First-principles data

According to PET-MAD-S 1.6 (machine-learned potential), CuTa2 (P21/m) has a bulk modulus of 165 GPa.
At the PET-MAD-S 1.6 (machine-learned potential) level, PdMoTa2 (P4/mmm) shows a bulk modulus of 196 GPa.
At the DFT (PBEsol) level, In2AgLiS4 (I-4) shows a bulk modulus of 49 GPa.
At the DFT (PBEsol) level, NaPbSeI (R3m) shows a bulk modulus of 28 GPa.